First-principles data

When a Zn atom (bonded to 4 O; 2.94 Å from the defect) at interstitial H (charge +1; as a hydroxyl; nearest metals Zn at 2.4 Å, Zn at 2.4 Å, Zn at 2.5 Å, Ga at 2.6 Å and Ga at 2.7 Å) in amorphous Ga-Zn oxide (Ga:Zn = 1:1) is calculated with LAK on r2SCAN geometries (remark: such values missed their lab check; a learned potential made the glass; includes a lasting rearrangement of the glass), the QCC C_Q for Zn-67 is 20.9 MHz.
We ran HSE on substitutional Zr–S vacancy complex, with Zr at the W site, in freestanding monolayer 2H-WS2 (remark: depends on the cell's size; such values missed their lab check) and found that its (0/+1) thermodynamic transition level above the valence band edge is -0.16 eV, its (0/+1) thermodynamic transition level below the conduction band edge is 2.52 eV and its charge-state transition energy E(+1/0) on the absolute vacuum scale is -6.27 eV.
We ran rev-vdW-DF2 on alpha-pentatantalum trisilicide in I4/mcm and found that its nearest-neighbour Si-Si distance is 2.413 angstrom, its nearest Si–Ta separation is 2.562 angstrom and its nearest-neighbour Ta-Ta distance is 2.845 angstrom.
We ran RPBE//rev-vdW-DF2 on the dissociation of adsorbed MoCl2 into adsorbed MoCl and Cl on Cl-precovered Mo(110) (7.1 Cl atoms per nm²) (supercell area of 1.12 nm²) (remark: this method puts whole depositions too far uphill; the layer rearranges into a higher form than its reference, and a lower one may exist) and found that its reaction energy with each species adsorbed separately is 0.01 eV.
We ran r²SCAN on Ta on Si's site in β-Si3N4 in P63/m (charge +1) and found that its separation between the tantalum atom and each of its 3 nearest nitrogen atoms is 1.91 angstrom, its harmonic tantalum–nitrogen stretch constant for the 3 closest nitrogen atoms is 24.1 eV/Å², its 4th shortest Ta–N interatomic distance is 1.92 angstrom and its spring constant along the line from tantalum to the 4th closest nitrogen atom is 22.5 eV/Å².
When imidazole adsorbed on hydroxylated monoclinic HfO2(-111), with 2.3 terminal OH and 2.3 bridging OH per nm² (coverage 0.76 per nm², intact) is calculated with RPBE-D3//r2SCAN+rVV10 (remark: not checked against measurements), the energy of adsorption, negative when adsorption is favorable is -1.36 eV.
We ran GGA-PBEsol on Mn-doped Cu(111) with 0.25 ML Mn substituted in the surface layer (remark: the added element's arrangement is assumed) and found that its E_vac − EF is 4.8 eV.
We ran ωB97M-V//ωB97X-D3(BJ) on gaseous Zr(NEtMe)3 (name: tris(ethylmethylamido)zirconium) (remark: not checked against measurements; more diffuse functions might bind the anion more) and found that its adiabatic electron affinity Eea is 0.10 eV and its vertical photodetachment energy of the anion is 0.12 eV.
When a Cl atom (in Cl2H2MoNO; bonded to Mo; accepting an H bond from O; one of 2 alike) of the adsorbed product of the step O-MoOCl3* + NH3 → O-MoOCl2(NH2)* + HCl (earlier: MoOCl4 binds at O-H and loses Cl as HCl) on α-cristobalite SiO2(101) with 4.9 single silanols per nm² (coverage 0.61 per nm²) is calculated with r2SCAN ΔSCF on r2SCAN+rVV10 geometries (remark: not checked against measurements; the product may have lower forms), the Cl 2p3/2 binding energy shift relative to Cl bonded to Mo in gas-phase MoOCl4 is -1.45 eV, the Cl 2p3/2 CLS in the initial-state approximation, relative to Cl bonded to Mo in isolated MoOCl4 molecules is -1.13 eV and the screening term in ΔEB(Cl 2p3/2) relative to Mo-bound Cl in MoOCl4(g) is -0.32 eV.
We ran ωB97X-D3(BJ) on gaseous SF3Br⁻ (doublet, anion of: bromotrifluorosulfur) and found that its largest fluorine–sulfur–fluorine bond angle is 173 °.
We ran CCSD(T)//ωB97X-D3(BJ) on the gas-phase dissociative electron attachment e⁻ + AlMe(OMe) → Al(OMe) + CH3⁻ (remark: not checked against measurements) and found that its minimum energy thermochemically required for the reaction at 0 K is 1.28 eV.
We ran r2SCAN with HSE06 band edges on a rhenium atom occupying a lanthanum lattice site (Re_La) in A-lanthana (remark: spin-orbit coupling matters here, and is left out; less sure for a partly filled d or f shell; r2SCAN misplaces the host's 4f levels; an unsure finite-size correction; the host's gap may be too narrow) and found that its (-4/-2) thermodynamic transition level above the valence band edge is 4.71 eV and its (-4/-2) thermodynamic transition level below the conduction band edge is 0.58 eV.
When the gas-phase reaction Al(CH3CH(CH2)CH3)2F → Al(CH3CH(CH2)CH3)(CH3CHCH2)F + CH3 is calculated with a collision-limit estimate on CCSD(T)//PBE0-D3(BJ) with Lindemann falloff (remark: not checked against measurements), the log10 of the upper-bound rate coefficient in s⁻¹ (300 °C, 100 Pa N2 buffer gas) is -10.8.
When copper interstitial at the 90° Shockley partial in cubic germanium (Ge) in Fd-3m (Burgers vector 1/6⟨112⟩, line along ⟨110⟩, glide plane (111), core structure: glide set, with the double-period reconstruction, one defect per 16.1 Å of line) is calculated with r²SCAN (remark: not checked against measurements), the ε(+1/-1) − E_VBM,bulk at the core is 0.16 eV.
When the etch reaction LaF3(s) + 3 HI(g) → LaI3(g) + 3 HF(g) of LaF3(s) in P-3c1 is calculated with rev-vdW-DF2//r2SCAN+rVV10 (remark: only r2SCAN+rVV10 has a lab check's verdict), the ΔE_rxn per atom removed (overall reaction) is 4.46 eV.
When the second intermediate in the aqueous cleavage of the In-O bond of In(OH)2(H2O)-OZn(OH)(H2O)2 (a cluster model of an oxide of In, Ga, Zn or Sn, such as IGZO or ITO) by HF (3 further explicit waters, etchant at 1 mol/L, a path on which the metal first binds the new group; at this point: with the bond whole and a new group other than water on the metal) is calculated with ωB97M-V/SMD//B3LYP-D4, the Wiberg bond index of the In–O bond to the leaving group is 0.18, the charge of the central In in Knizia's intrinsic atomic orbital scheme is 1.61 e, the IAO partial charge of the leaving oxygen atom is -0.81 e and the In-F WBO (newly formed bond) is 0.44.
When gaseous SbO2(OH) (name: hydroxodioxoantimony) is calculated with B2GP-PLYP-D3(BJ)//ωB97X-D3(BJ) (remark: not checked against measurements), the VIE is 11.48 eV, the IE_ad is 10.96 eV, the E(neutral) − E(anion) with both at the neutral equilibrium geometry is 1.57 eV, the adiabatic electron affinity Eea is 2.84 eV and the vertical photodetachment energy of the anion is 4.25 eV.
When the ligand-exchange pathway from RhF6 + Al(CH3)2Cl to RhClF5 + Al(CH3)2F in the gas phase is calculated with PW6B95-D3(BJ)//ωB97X-D3(BJ) (remark: not checked against measurements), the enthalpy of reaction at 298 K is -70.7 kJ/mol.
We ran RPBE//rev-vdW-DF2 on the reaction Zn(C2H5)2F* + RuOF3* → RuO(C2H5)F3* + Zn(C2H5)F* on Ru(0001) (remark: this method puts whole depositions too far uphill) and found that its reaction energy with each species adsorbed separately is -0.60 eV.
We ran PBE0-D3(BJ) on gaseous TeMe(hmds) (hmds: bis(trimethylsilyl)amido) and found that its d_Te-C (central atom-ligand bond) is 2.131 angstrom, its d_Te-N (central atom-ligand bond) is 2.042 angstrom, its intrinsic atomic orbital partial charge on the central tellurium is 0.48 e and its q(Te) of the central atom from Bader analysis is 0.67 e.
When HfCl4 adsorbed on GaAs(110), with one OH on each top Ga and one H on each top As (coverage 0.74 per nm², intact) is calculated with rev-vdW-DF2//r2SCAN+rVV10 (remark: not checked against measurements; the surface is metastable, as it has a lower form; at best metastable, as a reacted form is lower in r2SCAN+rVV10), the energy of adsorption, negative when adsorption is favorable is -1.47 eV.
When a tungsten atom occupying a gallium lattice site (W_Ga) in beta-gallium(III) oxide in C2/m (gallium site having 6 oxygen neighbours, mean distance 2.00 Å, excess of spin-up over spin-down worth 0 μB at charge +3 and 1 μB at charge +2) is calculated with HSE (remark: such values missed their lab check), the lattice relaxation energy in charge state +3, starting from the relaxed structure of charge state +2 is 1.10 eV, the Huang–Rhys S of the final charge state +3 after a vertical transition at the geometry of charge state +2 is 25, the effective vibrational energy ħΩ of the charge +3 state along the +3/+2 configuration coordinate is 38 meV, the lattice relaxation energy in charge state +2, starting from the relaxed structure of charge state +3 is 1.13 eV, the Huang–Rhys S of the final charge state +2 after a vertical transition at the geometry of charge state +3 is 25 and the effective vibrational energy ħΩ of the charge +2 state along the +3/+2 configuration coordinate is 39 meV.
When a t-Hf0.5Zr0.5O2 (001) slab in vacuum (P42/nmc, 2 cation layers) (indexed on a 3.6 × 3.6 × 5.2 Å cell, Hf and Zr in alternate planes, in-plane lattice relaxed, with areas as cut, bare, held to its symmetry) is calculated with r2SCAN+rVV10 (remark: the same calculation in HSE06 missed its lab check; keeps its phase only while its symmetry is held; the k-mesh can miss a band edge), the ionization energy from the bulk VBM averaged over both surfaces is 8.00 eV.
When the reaction C5H7O2* + H2O → Hacac + OH* at a full inhibitor layer of acetylacetone (enol) (bound by Hacac + OH* → C5H7O2* + H2O; 2.8 per nm²) on Cu2O(100) with 5.6 bridging OH/nm² (model of native copper oxide) (surface cell area 1.43 nm²) is calculated with r2SCAN+rVV10 (remark: this method missed its lab check on layers' densities and losses; a higher saddle may lie on the way; the saddle covers only part of the step; the top comes before the co-reactant splits), the Ea from the adsorbed state is 0.84 eV and the transition-state energy referenced to the reactants at infinite separation is 0.30 eV.
We ran PBE0-D3(BJ) on the gas-phase reaction MgI → Mg + I (remark: not checked against measurements) and found that its DH_298 (bond dissociation enthalpy) is 198.7 kJ/mol and its reaction entropy change at 298 K, 1 bar is 76 J/(mol K).
We ran rev-vdW-DF2 on the reaction NH2NH* → NH2N* + H* on Ir(111) (remark: this method missed its lab check) and found that its ETS − EIS, with the adsorbed reactant as initial state is 1.26 eV.
We ran r2SCAN on HSE06 geometries on a vacant indium site (Va_In) in monoclinic IGZO (InGaZnO4) in P2/m (Ga and Zn ordered in rows, charge -2, spin 1/2, on the In site with 6 O at a mean 2.19 Å, about Cs symmetry, nucleus: In with 6 O at 2.09 to 2.26 Å, 2.23 Å from the atom with the most spin, mean of 2 alike) and found that its quadrupolar coupling constant CQ of ¹¹⁵In is 142 MHz and its integrated spin magnetization in the atom's Voronoi volume is -0.006 electrons.
We ran ωB97X-D3(BJ) on gaseous Ni(MeCp)(OH)⁺ (doublet, cation of: hydroxo(methylcyclopentadienyl)nickel) and found that its shortest centre–ligand Ni–C bond distance is 2.076 angstrom, its longest centre–ligand distance r_max(Ni–C) is 2.154 angstrom, its Ni–O interatomic distance is 1.691 angstrom and its MeCp-Ni-O angle is 156 degrees.
We ran GGA-PBEsol on randomly placed Zr vacancies in ZrSi2 in Cmcm (2.9 per 100 lattice sites, or 9% of the Zr sites) and found that its r.m.s. atomic displacement √⟨u²⟩ relative to the lattice sites is 0.11 angstrom and its largest principal strain against the perfect crystal at equal volume (in any cell, uncertain by up to 2 points) is 0.6 %.
When CaAuSn in Imm2 (r2SCAN structure, axes a < b < c) is calculated with r²SCAN, the average Fermi velocity is 6.48 ×10⁵ m/s.
We ran HSE06 on r2SCAN geometries on a Ga atom (bonded to 4 O at 1.81 to 1.95 Å) in amorphous In-Ga-Zn-O (In:Ga:Zn = 3:1:1) (quenched sample no. 4, free of defects) (remark: such values missed their lab check; a learned potential made the glass) and found that its C_Q(⁷¹Ga) is 34.1 MHz.
When one NO molecule in hydrogenated amorphous silicon carbide (SiC:H) with 42% H (modelled as Si40C44H60) (at one cell's lowest site, centred 2.91 Å from the nearest atom of the undisturbed glass, closest contact O to H 2.60 Å) is calculated with PBE0-D3(BJ) on r2SCAN+rVV10 geometries (remark: not checked against measurements; the glass is a bond-switching model; the search can miss sites where the gas takes an electron or reacts), the ΔE_sol (free gas → dissolved state, negative if exothermic) is -0.31 eV.